formula  symmetry  theory  result
Rb2MnF4  I4/mmm  r2SCAN+U shifted to the HSE06 gap  E$_{onset}$ (direct absorption, α = 1/μm) 6.63 eV; calculated absorption onset relative to the band gap 1.69 eV; E$_{onset}$ (direct absorption, α = 10/μm) 7.75 eV; α$_{dir}$(589 nm) 0.00 per μm; ideal PCE at 0.5 μm absorber thickness (direct transitions only) 0.0 %
ScMg2Pd2Zn  Pmc21  r²SCAN  closest Pd–Zn contact distance 2.57 Å; closest Mg–Pd contact distance 2.65 Å; closest Sc–Pd contact distance 2.78 Å
copper tin chloride (Cu$_{2}$SnCl$_{6}$)  R3, #146  r2SCAN+rVV10  E_above_hull 0.0 meV per atom; cohesive energy per atom 3.14 eV atom⁻¹; volumetric mass density 3.73 g/cm^3; spin-orbit-corrected formation energy per atom -0.955 eV atom⁻¹
Ni$_{2}$ZnAl intermetallic  P4/mmm, #123  r²SCAN  free-carrier plasma energy without interband screening 6.34 eV; position of the lowest plasmon resonance 16.63 eV; quasi-static Q$_{LSPR}$ (−ε$_{1}$/ε$_{2}$) at 633 nm 0.47; solar absorptance of an opaque sample 36 %; light transmittance τ$_{v}$ of a 10 nm layer 40 %; width of the photon-energy range with hyperbolic dispersion 0.00 eV